Al6NP4As (P3m1) (at 8 GPa) was studied in MS1, where its calculated minimum direct band gap equals 0.690 eV.
Within DFT (PBEsol), MnCsO2 (#227) (remark: without LO-TO splitting) is found to have a top zone-centre optical mode of 612 cm^-1.